In-Zn-O in the amorphous phase (In:Zn at. ratio 5:1), O atom (bonded to 2 In and 2 Zn; 3.44 Å from the defect) at an O vacancy holding one H (charge +1; as H on metal; the missing O was bonded to 2 In and 2 Zn; nearest metals Zn at 1.9 Å, In at 2.2 Å, In at 2.3 Å, Zn at 2.7 Å and In at 3.8 Å) by LAK on r2SCAN geometries (remark: such values missed their lab check; a learned potential made the glass) => ¹⁷O quadrupole coupling constant (C_Q) 2.45 MHz
amorphous In-Ga-Zn oxide (In:Ga:Zn = 1:4:1), O atom (bonded to 3 Ga at 1.83 to 2.10 Å), defect-free, quenched sample 4 by HSE06 on r2SCAN geometries (remark: such values missed their lab check; a learned potential made the glass) => ¹⁷O quadrupole coupling constant (C_Q) 5.67 MHz
Ga-Zn-O in the amorphous phase (Ga:Zn at. ratio 2:1), O atom (bonded to 2 Ga and 1 Zn; 2.73 Å from the defect) at an O vacancy holding two H (charge 0; as two H on metals; the missing O was bonded to 2 Ga and 2 Zn; nearest metals Zn at 1.7 Å, Ga at 2.0 Å, Ga at 2.2 Å, Zn at 2.4 Å and Zn at 3.5 Å) by r2SCAN (remark: such values missed their lab check; a learned potential made the glass) => ¹⁷O quadrupole coupling constant (C_Q) 4.84 MHz, EFG asymmetry parameter η 0.60
In-Ga-O in the amorphous phase (In:Ga at. ratio 1:2), O atom (bonded to 2 In and 2 Ga; 2.49 Å from the defect) at interstitial H (charge +1; as a hydroxyl; nearest metals Ga at 2.3 Å, In at 2.6 Å, In at 2.6 Å, Ga at 2.7 Å and Ga at 2.7 Å) by LAK on r2SCAN geometries (remark: such values missed their lab check; a learned potential made the glass) => ¹⁷O quadrupole coupling constant (C_Q) 1.00 MHz
amorphous 2:3:1 indium-gallium-zinc oxide, O atom (bonded to 3 In; 2.86 Å from the defect) at an O vacancy (charge 0; the missing O was bonded to 1 In and 2 Ga; nearest metals In at 1.6 Å, Ga at 1.8 Å, Ga at 2.1 Å, In at 2.9 Å and In at 3.6 Å) by HSE06 on r2SCAN geometries (remark: such values missed their lab check; a learned potential made the glass) => ¹⁷O quadrupole coupling constant (C_Q) 6.14 MHz
amorphous 4:1:1 indium-gallium-zinc oxide, O atom (bonded to 4 In; 2.71 Å from the defect) at an O vacancy (charge +2; the missing O was bonded to 4 In; nearest metals In at 2.2 Å, In at 2.5 Å, In at 2.5 Å, In at 2.6 Å and In at 3.1 Å) by LAK on r2SCAN geometries (remark: such values missed their lab check; a learned potential made the glass) => ¹⁷O quadrupole coupling constant (C_Q) 2.93 MHz
amorphous 5:1:6 indium-gallium-zinc oxide, O atom (bonded to 2 In and 1 Zn; 3.28 Å from the defect) at an O vacancy with one H 2.1 Å away (charge -1; as H on metal; the missing O was bonded to 2 In and 2 Zn; the metals nearest to the vacant site are In at 1.4 Å, Zn at 2.2 Å, Zn at 2.6 Å, Zn at 2.7 Å and In at 2.7 Å) by HSE06 on r2SCAN geometries (remark: such values missed their lab check; a learned potential made the glass; the structure isn't a minimum in HSE06; it may ionize in a larger cell; metals trap two of the electrons, and in HSE06 such forms are almost never as stable as charge +1) => ¹⁷O quadrupole coupling constant (C_Q) 5.70 MHz
In₂O₃ in the amorphous state, O atom (bonded to 3 In at 2.03 to 2.06 Å), defect-free, melt-quenched sample 6 by HSE06 on r2SCAN geometries (remark: such values missed their lab check; a learned potential made the glass) => ¹⁷O quadrupole coupling constant (C_Q) 4.92 MHz
amorphous 3:2:1 indium-gallium-zinc oxide, O atom (bonded to 2 In and 1 Ga at 1.80 to 2.26 Å), defect-free, melt-quenched sample 6 by HSE06 on r2SCAN geometries (remark: such values missed their lab check; a learned potential made the glass) => ¹⁷O quadrupole coupling constant (C_Q) 5.55 MHz
amorphous Ga-Zn oxide (Ga:Zn = 1:5), O atom (bonded to 1 Ga and 3 Zn; 2.68 Å from the defect) at interstitial H (charge -1; as a hydroxyl; nearest metals Ga at 2.4 Å, Zn at 2.6 Å, Zn at 2.7 Å, Zn at 2.8 Å and Zn at 2.8 Å) by r2SCAN (remark: such values missed their lab check; a learned potential made the glass; metals trap two of the electrons, and in HSE06 such forms are almost never as stable as charge +1; includes a lasting rearrangement of the glass) => ¹⁷O quadrupole coupling constant (C_Q) 1.51 MHz, EFG asymmetry parameter η 0.43
amorphous 1:3:2 indium-gallium-zinc oxide, O atom (bonded to 1 In, 1 Ga and 1 Zn at 1.87 to 2.03 Å), defect-free, melt-quenched sample 6 by r2SCAN (remark: such values missed their lab check; a learned potential made the glass) => ¹⁷O quadrupole coupling constant (C_Q) 5.64 MHz, EFG asymmetry parameter η 0.58
amorphous In-Zn oxide (In:Zn = 2:1), O atom (neighbours In at 2.05 Å (which has 5 O), Zn at 2.05 Å (4 O), In at 2.08 Å (5 O); 2.72 Å from the defect) at an O vacancy with one H 3.7 Å away (charge -1; as H on metal; the missing O was bonded to 1 In and 2 Zn; the metals nearest to the vacant site are Zn at 1.7 Å, In at 1.8 Å, Zn at 1.8 Å, Zn at 3.0 Å and In at 3.4 Å) by HSE06 on r2SCAN geometries (remark: such values missed their lab check; a learned potential made the glass; it may ionize in a larger cell; metals trap two of the electrons, and in HSE06 such forms are almost never as stable as charge +1) => ¹⁷O quadrupole coupling constant (C_Q) -5.00 MHz, EFG asymmetry parameter η 0.37